Computed values

According to HSE06 on r²SCAN+rVV10 geometries, antipolar orthorhombic (Pbca) ZrO2 with Y on 6.25% of the cation sites and compensating vacancies on 1.56% of the O sites (clamped to the polar phase's (111) plane at +1% biaxial strain, in its own lowest orientation, one quasi-random Zr30Y2O63 cell) (remark: not checked against measurements) has an energy relative to the polar orthorhombic Pca2_1 film of -0.5 meV per formula unit.
At the DFT (r2SCAN) level, a free-standing [10-10] nanowire (d = 0.47 nm) of elemental ruthenium in P6_3/mmc, No. 194 (6 atoms/cell, 300 K, I ∥ wire axis) (remark: not checked against measurements; magnetic here, unlike the bulk, perhaps spuriously; another spin state competes; a lower magnetic state may have been missed) shows a conductance in the ballistic limit of 2.12 G₀, a ballistic Landauer conductance per cross-sectional area G/A of 0.947 ×10¹⁵ S/m², a Sharvin conductance per unit area relative to the bulk value of 0.674, a conductivity ratio σ/σ_bulk assuming equal, constant relaxation times of 0.358 and a majority-spin fraction of the ballistic conductance of 53 %.
According to CCSD(T)//PBE0-D3(BJ), the gas-phase reaction Al(OtBu)3 + NH3 → Al(NH2)(OtBu)2 + tBuOH (remark: not checked against measurements; the saddle lies below the separated products; the reactants first form a complex; the barrier from the reactants' complex may be much higher) has a one-step activation enthalpy at 298 K relative to the separated reactants of -31.8 kJ mol⁻¹.
At the transition-state theory on optB88-vdW//r²SCAN+rVV10 level, tricarbonyl(trimethylenemethane)ruthenium adsorbed on amorphous HfO2 surface bearing 6.7 OH groups per nm² (lateral cell area: 1.19 nm²) (remark: not checked against measurements; one patch of a glass that a learned potential made) shows an Arrhenius activation energy of molecular desorption at 250 °C of 0.84 eV, a log10 of the rate coefficient for molecular desorption in s⁻¹ at 150 °C of 7.0, a log10 of the rate coefficient for molecular desorption in s⁻¹ at 250 °C of 8.9, a log10 of the rate coefficient for molecular desorption in s⁻¹ at 350 °C of 10.2 and a log10 of the rate coefficient for molecular desorption in s⁻¹ at 450 °C of 11.1.
At the LAK on r²SCAN geometries level, Si3Ge:As (P-4m2, [As] = 2.5×10²⁰ cm⁻³, 0.694% of Si sites) (ordered alloy, periodic array of neutral dopants, site beside 2 Si and 2 Ge, at the undoped r2SCAN lattice, site symmetry mm2, no spin-orbit coupling) (remark: the same calculation in HSE06 missed its lab check; another form is close in energy, and other methods may prefer it; the sampled k-points may miss some valleys) shows an optical effective mass of the undoped host with the same number of electrons added in a jellium background of 0.450 m_0 and an intraband plasma frequency of the pure host at equal electron doping with a homogeneous neutralizing background of 0.877 eV.
At the scalar-relativistic Hartree-Fock level, a free pair of neutral tin and gold atoms (head-on approach along the lowest potential curve found, at the stated c.m. energy) (remark: not checked against measurements) shows an internuclear separation at closest approach for E = 1000 eV of 0.764 Å and an internuclear separation at closest approach for E = 3000 eV of 0.562 Å.
At the HSE06-D3(BJ)//r²SCAN+rVV10 level, the reaction MoOF3* + H2 → MoHF3(OH)* on a-Si3N4 (4.3 NH2/nm², 4.3 NH/nm²) after the reaction N-H* + MoOF4 → N-MoOF3* + HF (lateral cell area: 1.16 nm²) (remark: not checked against measurements; its edge-sharing tetrahedra may be unusually reactive; one patch of a glass that a learned potential made; the slab has a lower form) shows an activation barrier relative to the adsorbed state of 2.42 eV, a transition-state energy relative to the separated reactants of 2.31 eV and an adsorbed-product state energy with respect to the isolated reactants of 1.18 eV.
At the HSE06 (relaxed in HSE06) level, the O-site N dopant in a-InGaZnO4 (270 K/ps quench) (n-type limit (EF at the CBM), chemical potentials set by ½N2 and ½O2, original first shell of the O site: Ga at 1.82 Å, In at 2.13 and 2.18 Å) (remark: a learned potential made the glass; not checked against measurements, and a related check on crystals missed; one site in one model) shows an E^f (q = +1) of 5.51 eV, an E^f (q = 0) of 4.51 eV and an E^f (q = -1) of 4.03 eV.